Computed values

compound, symmetry, system, method, remark, surface energy [J/m2]
SnLaMg, "P4/nmm, #129", "(100) surface, 18.4 Å thick film", HISS, doubtful: it includes the strain energy of another functional's geometry, 1.00
TiNbSi4, C2/m, "(100) surface, 20.4 Å film", r²SCAN, -, 1.64
In3Se2, "Fdd2, #43", "(100) surface, 6.1 Å thick film", PET-MAD-S 1.6 (machine-learned potential), -, 0.18
Bi2La3S, "P-3m1, #164", "(11-20) surface, 4.5 Å thick film", MACE-MPA-0 (machine-learned potential), -, 0.71
YWN3, Ama2, "(100) surface, 5.6 Å film", MACE-MPA-0 (machine-learned potential), -, 1.35
Ag3Au2, "C2/m, #12", "(001) surface, 13.6 Å thick film", r2SCAN+SOC, doubtful: it includes the strain energy of another functional's geometry, 1.11
SnAuSb2, "I-42d, #122", "(110) surface, 4.5 Å thick film", r2SCAN+D3(BJ), doubtful: it includes the strain energy of another functional's geometry, 0.57
ScRu2CoGa4, R-3m, "(11-20) surface, 10.6 Å film", r²SCAN, -, 1.53
PrKTe4, "P4/nbm, #125", "(100) surface, 10.2 Å thick film", GAM, doubtful: it includes the strain energy of another functional's geometry, 0.21
BaHOBr, Pnma, "(010) surface, 6.5 Å film", r2SCAN+rVV10, -, 0.49
Pd2LaMgGe2, "P-3m1, #164", "(10-10) surface, 7.5 Å thick film", SevenNet-l3i5 (machine-learned potential), -, 1.07
LiAlSe2, I-42d, "(110) surface, 8.3 Å film", HSE, -, 0.50